1. FeGe$_{15}$Te$_{8}$Se$_{8}$ [#1]: r²SCAN formation energy -0.08 eV/atom
2. Hf$_{4}$NiGe$_{4}$ [#12]: r²SCAN formation energy -0.71 eV/atom
3. AgHg$_{2}$AlTe$_{4}$ [#121]: r²SCAN formation energy -0.32 eV/atom
4. Ba$_{2}$Pt [#166]: r²SCAN formation energy -0.73 eV/atom
5. delafossite YCuO$_{2}$ [#166]: r2SCAN+rVV10 formation energy -2.61 eV/atom
6. Y$_{2}$PtGe [#11]: r²SCAN formation energy -1.20 eV/atom
7. Ti2Mo4Si5 [Ibam]: r²SCAN formation energy -0.57 eV/atom
8. Cu2ZnIn2S5 [Cm]: r²SCAN formation energy -0.70 eV/atom
9. Eu$_{3}$Rh [#62]: r²SCAN formation energy -0.33 eV/atom
10. Ta4C3 [R3m]: r2SCAN+rVV10 formation energy -0.68 eV/atom
11. Tl$_{2}$BeCl$_{4}$ [#62]: r2SCAN+rVV10 formation energy -1.48 eV/atom
12. Tl$_{3}$BiCl$_{6}$ [#84]: r2SCAN+rVV10 formation energy -1.25 eV/atom
13. Ni$_{2}$O(PO$_{4}$) [#141]: r²SCAN formation energy -1.71 eV/atom
14. beta-Zn$_{2}$P$_{2}$O$_{7}$ [#12]: HSE06 formation energy -2.10 eV/atom [experimental value: Zn2P2O7 (C2/c): formation enthalpy -600 kcal/mol (single crystal, 298.15 K)]
15. In$_{15}$GaTe$_{8}$Se$_{16}$ [#8]: HSEsol formation energy -0.56 eV/atom
16. MgGa$_{2}$SiN$_{4}$ [#31]: HSE06+D3 formation energy -1.02 eV/atom
17. Ag$_{8}$Hg$_{7}$CrSb$_{8}$Se$_{16}$ [#1]: r2SCAN+rVV10 formation energy -0.12 eV/atom
18. Ca11Cd(O2)6F12 [P1]: r²SCAN formation energy -3.06 eV/atom
19. ordered Hf$_{0.5}$Zr$_{0.5}$Ru [#225]: r²SCAN formation energy -0.80 eV/atom
20. Ti$_{4}$C$_{3}$ [#12]: PBEsol formation energy -0.79 eV/atom
21. U$_{3}$Ge [#221]: r²SCAN formation energy -0.17 eV/atom
22. Y3MnAu5 [R-3]: r2SCAN+rVV10 formation energy -0.81 eV/atom
23. Ru$_{36}$O [#156], without spin polarization: r²SCAN formation energy 0.03 eV/atom
24. NbOsGe [F-43m]: r²SCAN formation energy -0.19 eV/atom